First-principles data

r2SCAN+rVV10 with HSE06 band edges gives cubic KBr(100) grown on orthorhombic KAs(001) a valence offset (film less substrate) of -4.02 eV and a conduction offset (film less substrate) of 0.151 eV. r2SCAN+rVV10 predicts that Fd-3m LuRh2(100) on Cmc21 Ca3Ti2O7(100) (remark: this method failed a lab check: work of separation) has a work of separation of 1.70 J/m². r2SCAN gives cubic TiFe2Si in Fm-3m an energy of formation of -0.53 eV per atom. r2SCAN+rVV10 gives Fm-3m MgSe(100) on Fm-3m Li2Te(111) a work of separation of 0.490 J/m², a shortest distance across of 2.54 Å and an interface dipole of 0.316 eV. r2SCAN+rVV10 with HSE06 band edges predicts that P-3m1 Tm2O2S(0001) on I-42d CuGaS2(101) (remark: 4f levels left out) has a valence offset (film less substrate) of -0.876 eV and a conduction offset (film less substrate) of 1.07 eV. r2SCAN+rVV10 gives a film of orthorhombic SiSe2(110) on orthorhombic CdP2(100), fit 2 a work of separation of 0.284 J/m², a shortest distance across of 2.85 Å and an interface dipole of -0.368 eV. r2SCAN predicts that Y3Si5 on Ge(001) has an interface energy of -0.0161 J/m². r2SCAN predicts that Y3Rh2Cu in P-3m1 has a calculated band gap of 0.00 eV. r2SCAN+rVV10 with HSE06 band edges predicts that P63/mmc AuSn(10-10) on P63/mmc CaIn2P2(0001) (remark: this method failed a lab check: a barrier's change between two metals on one substrate) has an electron barrier of 1.14 eV and a hole barrier of 0.00332 eV. r2SCAN+rVV10 with HSE06 band edges predicts that Pt(001) on an YOF(0001) substrate has an electron barrier of 4.24 eV. r2SCAN+rVV10 with HSE06 band edges gives matlockite-type BaHCl(001) grown on hexagonal WSe2(0001) a valence offset (film less substrate) of -1.30 eV and a conduction offset (film less substrate) of 1.72 eV. r2SCAN+rVV10 predicts that a film of cubic NbN(100) on perovskite KTaO3(110) has a shortest distance across of 2.04 Å and an interface dipole of -0.845 eV.